At the LDA level, Nb1 Ta8 Zr1 (No. 2) (remark: doubtful: it includes the strain energy of another functional's geometry) shows an energy of mixing from Ta4Nb and Ta4Zr in the I4/m structure of 11.42 meV/atom.